Computed values

Compound, Functional, Reactant Si-Br distance to the leaving group [Å], sum of Wiberg-Mayer bond orders to the leaving ligand, Relaxed bond stiffness (inverse compliance) of the bond being cleaved [N/m], net Bader charge on the leaving group in the reactant [e], "Bond snapping energy (electronic, unrelaxed fragments) [kJ/mol]"
gas-phase reaction SiBr → Si + Br, PBE0-D3(BJ), 2.229, 1.27, 215, -0.69, 380